Computed values

Ir_3 cluster on Si(110):H with each top-layer Si atom bonded to one H, lowest form found, including any reaction with the surface
functional: PBEsol
remark: the same calculation in r2SCAN+rVV10 missed its lab check; it reacts with the surface, and a lower structure may well be missing
cluster binding energy per atom vs. separated adatoms on the surface (positive = bound): 0.98 eV
excess energy per atom relative to the bulk metal: 0.74 eV
E$_{bind}$ per atom, free-atom reference (positive = stable): 7.64 eV

the aqueous cleavage of the Si-N bond of Si(OSiH3)(NH2)2-NHSiH3 (a cluster model of silicon oxynitride) by acid hydrolysis with H3O⁺, 3 further explicit waters, etchant at 1 mol/L, associative path
functional: ωB97M-V/SMD//B3LYP-D4
remark: this method missed its lab check; probably overstates the barrier, as another protonated group would leave first; ωB97M-V's Si-N barriers are far below those from measured etch rates
Gibbs free energy barrier at 25 °C (largest rise from the reactants or any preceding minimum): 50.1 kJ mol⁻¹
base-10 logarithm of the per-bond Eyring rate in s⁻¹ at 25 °C and an etchant concentration of 1 mol L⁻¹: 4.0

tetragonal (P42/nmc) ZrO2 with Y on 6.25% of the cation sites and compensating vacancies on 1.56% of the O sites, clamped to the polar phase's (111) plane at 0% biaxial strain, in its own lowest orientation, one quasi-random Zr30Y2O63 cell
functional: LDA
remark: not checked against measurements
average high-frequency dielectric constant ε$_{∞}$: 5.50

a shorted capacitor of polar (Pca21) Hf0.5Zr0.5O2 (001) between Ti-ended TiN(111) electrodes, 8 cation planes thick, ordered alloy, rock-salt TiN strained to fit the film, abrupt single-domain model, polarization counted from cubic fluorite, with 1/2 O removed for each outermost cation at its top interface, polarized toward the top interface, at the interface that the polarization points away from
functional: r²SCAN+rVV10
remark: not checked against measurements; the film became distorted at an interface
distance along the interface normal from the film's last cations to the 1st electrode layer: 2.77 Å
electrode rumpling (first atomic layer): 0.18 Å
areal Bader charge density of the nearer half of the electrode: 6.08 e/nm²
average atoms-in-molecules (AIM) charge q(O) of the film's outermost oxygen: -1.40 e
height of the film's outermost O atom relative to its last cation plane: 1.67 Å